Computed values

aqueous cleavage of the Si-O bond of Si(OH)3-OSO2OH (a cluster model of SiO2 in sulfuric acid) by H3PO4, with 3 extra explicit water molecules and 1 M etchant, via an associative route | ωB97M-V/SMD//B3LYP-D4 (remark: this method missed its lab check; the change with temperature is unreliable) | largest free energy barrier at 80 °C measured from the reactants or any preceding minimum: 37.1 kJ/mol | log10 of the pseudo-first-order Eyring rate constant per bond in s⁻¹ at 80 °C and 1 mol/L etchant: 7.4 | largest free energy barrier at 160 °C measured from the reactants or any preceding minimum: 44.6 kJ/mol | log10 of the pseudo-first-order Eyring rate constant per bond in s⁻¹ at 160 °C and 1 mol/L etchant: 7.6
hydroxylated m-HfO₂(-111) slab with 2.3 singly coordinated and 2.3 bridge-bonded OH groups per nm² of surface, C atom (bonded to 3 H and O; one of 3 alike) of intact adsorbed Si(nPr)(OMe)3, adsorbate coverage of 0.76 per nm² | HSE06 ΔSCF on r2SCAN+rVV10 geometries (remark: its lab check passed, but had no case like this) | E_B(C 1s) (adsorbate-free surface E_vac = 0, calibrated to one experimental line): 291.32 eV
interstitial Ga atom in OSG (SiCOH) with two methyl groups per three Si atoms, ensemble mean over amorphous models, lowest-energy site in each | HSE06 on r2SCAN geometries (remark: not checked against measurements; the glass is a bond-switching model) | (+2/+1) CTL above the VBM: 0.22 eV | (+1/0) CTL above the VBM: 5.05 eV
2×1-reconstructed Si(001) with rebonded SB steps and no spectator adsorbates, reaction H* + H* → H2(g) (recombinative desorption) at two neighbouring rebonded atoms at a step's foot (Si-H and Si-H), 4.73 nm² supercell | RPBE//r2SCAN+rVV10 (remark: r2SCAN+rVV10 missed its lab check on barriers; a structure isn't fully relaxed; its electronic state is in doubt; no saddle was found; other bonds change too; the steps were kept buckled, though a level form with spins is lower in some methods) | E_act: 1.86 eV